Q: What does PET-MAD-S 1.6 (machine-learned potential) give for AlTlPAs (I41md)?
A: The E_form is 0.00 eV atom⁻¹.

Q: What does DFT (r2SCAN) give for TaScN2O (P4mm)?
A: The E_form is -1.97 eV atom⁻¹.

Task: estimate the DFT (PBEsol) result for Sr3Pd (P6322).
Answer: E_form -0.33 eV atom⁻¹

Task: estimate the DFT-LDA result for C10F8 (P21/c) (remark: doubtful: it includes the strain energy of another functional's geometry).
Answer: E_form -0.82 eV atom⁻¹